Computed values

Formula & Functional & Remark & E_ads (vs. isolated atom, negative = bound) [eV] \\
\hline
single Pt atom adsorbed on W(211) & RPBE & the same calculation in r2SCAN+rVV10 missed its lab check on metal adatoms & -6.021 \\
single Ga atom adsorbed on Cu(111) & RPBE & the same calculation in r2SCAN+rVV10 missed its lab check on metal adatoms & -2.291 \\
single Ni atom adsorbed on Au(111) & r2SCAN+rVV10 & this method missed its lab check on metal adatoms & -3.026 \\